DFT results

compound & symmetry & system & theory & remark & result \\
\hline
orthorhombic potassium strontium orthovanadate (KSrVO$_{4}$) & Pnma & - & r²SCAN & - & mass per unit volume 3.72 g cm⁻³; energy relative to competing phases -41 meV/atom; E$_{coh}$ 5.55 eV/atom \\
trigonal BaMg$_{2}$Sb$_{2}$ & P$\bar{3}$m1 & - & HSE & - & formation energy per atom -0.93 eV/atom \\
monoclinic Ti$_{3}$Nb$_{2}$Ge$_{3}$ & Cm & - & r²SCAN & - & mass per unit volume 6.91 g cm⁻³; E$_{coh}$ 5.47 eV/atom; density of states at the Fermi level 0.56 per eV per atom \\
rhombohedral HfBrCl & R3m & - & HSE06+D3 & - & calculated band gap 1.28 eV \\
HfO$_{2}$ with an O vacancy on a threefold site next to Ti and Mg (Δμ(O) = −2 eV) & - & - & our DFT code (r²SCAN, Freysoldt) & Fermi level 2 eV below the conduction edge & formation energy 1.72 eV \\
triclinic sodium orthoplumbate (Na$_{4}$PbO$_{4}$) & P$\bar{1}$ & - & r²SCAN & - & high-frequency dielectric constant ε$_{∞}$ (r2SCAN) 3.19 \\
OV⁰ (Sn+Sn+Sn cap) in 3C-SiC at strain ε = (+0.8, +0.8, −1.5)% & - & - & VASP (PBE, k-mesh) & - & no-phonon line energy 0.8921 eV \\
cubic LiMgRhSn & F$\bar{4}$3m & - & r²SCAN & - & mass per unit volume 6.49 g cm⁻³; E$_{coh}$ 3.55 eV/atom; density of states at the Fermi level 0.394 per eV per atom \\
H–Si(NH)–O–Si(O)–H dimers at +2% strain & - & - & Quantum ESPRESSO (PBE, equivalent core) & - & N 1s CLS -1.38 eV; Si 2p XPS shift of the right-hand atom 1.71 eV \\
orthorhombic barium silicide (BaSi$_{2}$) & Cmmm & (111) facet & GGA-PBE & perhaps lowered by a distortion & surface energy per unit area 0.40 J m-2 \\
HO–Si(μ-CH$_{2}$)Si–H surface dimer (strain ε = +1.5%) & - & - & GGA-PBE & - & strain and steric energy 0.01 eV per dimer; IE 4.76 eV \\
rhombohedral Zn$_{2}$AlAsO$_{6}$ & R3 & - & r²SCAN & - & volume 9.6 Å3/atom \\